crystal  symmetry  theory  result
Tl3ThCl7  Cm, monoclinic  r2SCAN+rVV10 shifted to the HSE06 gap  static refractive index n(0) 1.96; electronic dielectric constant 3.85; refractive index at 589 nm 2.02; birefringence in the long-wavelength limit 0.024; refractive-index anisotropy at 589 nm 0.027; Abbe value 25
K2CaPuO6  Fm-3m  r2SCAN shifted to the HSE06 gap+SOC  static refractive index n(0) 2.04; electronic dielectric constant 4.15; refractive index at 589 nm 2.26; E_onset (direct absorption, α = 1/μm) 2.17 eV; calculated excess of the optical onset over the energy gap 0.00 eV; E_onset (direct absorption, α = 10/μm) 3.54 eV
InSnCl3  R3c, rhombohedral  r2SCAN+rVV10 shifted to the HSE06 gap  static refractive index n(0) 2.16; electronic dielectric constant 4.68; refractive index at 589 nm 2.28; birefringence in the long-wavelength limit 0.073; refractive-index anisotropy at 589 nm 0.109; Abbe value 13
Rb2K3TcO6  C2/m, monoclinic  r2SCAN shifted to the HSE06 gap  static refractive index n(0) 2.06; electronic dielectric constant 4.24; refractive index at 589 nm 2.22; birefringence in the long-wavelength limit 0.037; refractive-index anisotropy at 589 nm 0.052; Abbe value 7.4